With RPA@r²SCAN, we obtain for TaMo3 (space group Fm-3m) an energy of formation of -0.1 eV/atom. Calculations on RbLiTeCl6 (space group P312) with hybrid DFT (HSE06) yield an energy of formation of -1.2 eV/atom. With DFT (PBEsol), we obtain for Hf2ZrVN4 (space group Pmmm) an energy of formation of -1.7 eV/atom. With DFT (PBEsol), we obtain for Sr3Ga2As4 (space group C2/m) an energy of formation of -0.8 eV/atom. With DFT (r2SCAN), we obtain for TaZnGe2 (space group P4/mmm) an energy of formation of 0.2 eV/atom. With r²SCAN+SOC, we obtain for Au2CdGeS3Se (space group Cm) (remark: doubtful: it includes the strain energy of another functional's geometry) an energy of formation of -0.3 eV/atom. With r²SCAN-L, we obtain for NiGaP (space group F-43m) an energy of formation of -0.3 eV/atom. Calculations on Ca2FeN2 (space group C2/m) with DFT (r2SCAN) (remark: not the ground state) yield an energy of formation of -0.8 eV/atom. Calculations on Y6SbAs3Se2 (space group C2) with DFT (r2SCAN) yield an energy of formation of -1.9 eV/atom. Calculations on SrCa2Al (space group P4/mmm) with OFR2 yield an energy of formation of -0.1 eV/atom. Calculations on HfAuPtZn (space group F-43m) with SOGGA11 yield an energy of formation of -0.7 eV/atom. With SG4, we obtain for Sn3Ge4C3 (space group Cm) an energy of formation of 0.5 eV/atom. With OFR2, we obtain for Al4GaAs5 (space group Imm2) an energy of formation of -0.5 eV/atom. Calculations on Al3PAs2 (space group P63mc) with LAK (remark: doubtful: it includes the strain energy of another functional's geometry) yield an energy of formation of -0.6 eV/atom. Calculations on ZnSnAsSb (space group R3m) with BEEF-vdW yield an energy of formation of -0.1 eV/atom. Calculations on Pd3Al (space group P4/mbm) with WC (remark: doubtful: it includes the strain energy of another functional's geometry) yield an energy of formation of -0.6 eV/atom. Calculations on Ga2Al5N7 (space group R3m) with DFT (PBEsol) yield an energy of formation of -1.2 eV/atom. Calculations on Ag2SiO3 (space group P21/c) with DFT (r2SCAN) yield an energy of formation of -1.5 eV/atom. With PET-OMat-S (machine-learned potential), we obtain for La2Cu2Sn (space group Cmmm) an energy of formation of -0.5 eV/atom. With DFT (r2SCAN), we obtain for Tl4SbBi3 (space group P-43m) an energy of formation of 0.1 eV/atom. With RPA@PBEsol, we obtain for RuPdNi2 (space group P4/mmm) (remark: doubtful: it includes the strain energy of another functional's geometry) an energy of formation of 0.2 eV/atom. Calculations on rhombohedral MoB2 with RPA@r²SCAN yield an energy of formation of -0.4 eV/atom. When MoB2 (phase not stated) is measured, the formation enthalpy is -23 kcal/mol, or -0.332 eV/atom (298 K). With hybrid DFT (HSE06), we obtain for Cu2AgZn (space group P4/mmm) (remark: doubtful: it relaxed to a cell whose proportions differ from the given one's by over 8%) an energy of formation of 0.0 eV/atom. Calculations on Ti2S2SeTe (space group P3m1) with rev-vdW-DF2 yield an energy of formation of -1.2 eV/atom.